Simulation summary

With r²SCAN, we obtain for Ti2GeO6 in C222 a reciprocal of the direction-averaged inverse hole effective mass of 2.333 mₑ.
With PBE0@PBE, we obtain for the (001) surface of YNbO4 in P2/c (10.5 Å film) a CBM depth below vacuum of 2.5 eV.
With GGA-PBEsol, we obtain for the (11-20) surface of In2GaAl2As5 in R3m (8.3 Å film) a CBM depth below vacuum of 4.1 eV.
With GGA-PBEsol, we obtain for Si incorporated on the Sb sublattice in Ca4In4SbAs3 in R3m (1-in-4 replacement) a unit-cell parameter a of 8.354 angstrom, a cell length c of 16.33 angstrom, a mean distance between the dopant and its 7 nearest neighbours of 2.941 angstrom and a relative change in volume per atom of -0.791 %.
Experiment gives MgAlPO5 (phase not stated) a formation enthalpy of -2394 kJ/mol. With r²SCAN, we obtain for MgAlPO5 in P21/c an enthalpy of formation of -3.0 eV/atom.
With PBEsol+D3, we obtain for a neutral missing N atom (site 2 of 4) in alpha-Si3N4 in P31c (calculated in a cell of 28 atoms) a total magnetic moment per cell of 1 μ_B and a largest local spin magnetic moment μ_spin of 0.215 μ_B.
Calculations on a neutral interstitial H atom in Ge5C in P3m1 (calculated in a cell of 24 atoms) with GFN1-xTB (tight binding) yield an average DOS within approximately ±0.4 eV of the Fermi level of 0.203 states/eV per atom.
Calculations on the (100) surface of epsilon-Cu3Sn in Pmmn (4.3 Å film) with GGA-PBEsol yield an average nearest-neighbor distance of 2.584 angstrom, a separation of the film's two opposite outermost atomic planes of 2.640 angstrom and a minimum nearest-neighbour distance of 2.521 angstrom.
Experiment gives CrSi2 (P6222) a work function of 3.78 eV. Calculations on the (0001) surface of hexagonal CrSi2 (12.7 Å thin film) with GGA-PBE (remark: doubtful) yield an electron work function of 4.2 eV.
Calculations on Cd8S7Se in Cmmm with B3LYP yield a calculated largest energy gap near the Fermi level of 1.144 eV and a calculated E_LUMO − E_HOMO of 1.144 eV.
With r2SCAN+D3(BJ), we obtain for HfZrSe4 in P2/c a volume of 25 Å³ per atom.
With GGA-PBEsol, we obtain for Au2PdBi in P4/mmm an average DOS within approximately ±0.4 eV of the Fermi level of 0.395 states/eV per atom.
Calculations on the (100) surface of β-AgMgSb in P4/nmm (8.9 Å thin film) with MACE-MPA-0 (machine-learned potential) yield a γ_surf of 0.4 J m-2.
With rSCAN, we obtain for a neutral missing As atom in InAl2P2As in P3m1 (calculated in a cell of 24 atoms) (remark: doubtful: the moment doesn't fit the electron count, so bands are partly filled on this k-mesh) a total magnetic moment per cell of 0.778 μ_B and a largest local spin magnetic moment μ_spin of 0.095 μ_B.
Experiment gives bulk CdS (sphalerite, F-43m) a band gap of 2.4 eV. Calculations on the (110) surface of hawleyite (CdS) (14.4 Å thin film) with HSE06@PBE yield a calculated band gap of 2.4 eV.
With r2SCAN+rVV10, we obtain for the (010) surface of monoclinic NiTi (9.9 Å thin film) (remark: doubtful: it includes the strain energy of another functional's geometry) a γ_surf of 2.6 J m-2.